Simulation summary

Task: estimate the DFT (r2SCAN) result for the (1 0 2) surface plane of LiNiSn [#59] (non-spin-polarized).
Answer: surface energy per unit area 0.72 J m⁻²

Task: estimate the DFT (r2SCAN) result for the (001) surface of NiPtSi2 [P21/m] (no spin).
Answer: surface energy per unit area 1.58 J m⁻²

Q: What does DFT (r2SCAN) give for the (1 1 1) surface plane of LaPaO<sub>4</sub> [#141]?
A: The surface energy per unit area is 0.90 J m⁻².

Q: What does DFT (r2SCAN) give for the (01-12) surface of Sc2Mo3O12 [R-3c] (remark: may be polar)?
A: The surface energy per unit area is 1.39 J m⁻².

Q: What does RPBE give for the (0001) surface plane of LiPrCo<sub>26</sub>Ni<sub>14</sub>Al<sub>4</sub>B<sub>12</sub> [#160]?
A: The surface energy per unit area is 1.68 J m⁻².

Q: What does DFT (r2SCAN) give for the (1 1 0) surface plane of MnSi<sub>2</sub> [#64]?
A: The surface energy per unit area is 1.65 J m⁻².

Task: estimate the DFT (r2SCAN) result for the (3 1 -2) surface plane of LiTa<sub>4</sub>Os<sub>5</sub> [#12].
Answer: surface energy per unit area 2.85 J m⁻²

Task: estimate the DFT (r2SCAN) result for the (1 1 0) surface plane of LiRuAl<sub>2</sub> [#225].
Answer: surface energy per unit area 1.49 J m⁻²